* GeAsSe, sheet, +3% biaxial strain in its plane: PET-MAD-S 1.6+D3(BJ) (machine-learned potential) lowest optical phonon at the zone centre (negative if imaginary) 34.19 cm⁻¹
* CPbSSi, 2D sheet: GGA-PBEsol mean in-plane Young's modulus of the sheet 53.11 N/m
* BiCoS3 (bismuth cobalt sulfide) [P4mm], -2% uniaxial strain along [001]: GGA-PBEsol (remark: doubtful) energy relative to the unstrained cell 0.278 meV/atom
* KNbO3 (potassium niobium oxide) [P4mm], -2.4% biaxial strain in the (001) plane: HSE06@PBE calculated band gap 3.63 eV